Q: What does HSE06 (relaxed in HSE06) give for substitutional N at the O site in amorphous InGaZnO$_{4}$ (where the host O had one 1.83 Å bond to Ga and three bonds to In of 2.11, 2.18 and 2.27 Å) (remark: a learned potential made the glass; not checked against measurements, and a related check on crystals missed; one site in one model)?
A: The energy of reaction of ½N$_{2}$ with the oxygen vacancy of charge 0 to give a filled site of charge -1 (Fermi level at the bottom of the conduction band, negative if energetically favourable) is 0.09 eV and the energy of reaction of ½N$_{2}$ with the oxygen vacancy of charge +2 to give a filled site of charge -1 (Fermi level at the bottom of the conduction band, negative if energetically favourable) is -0.59 eV.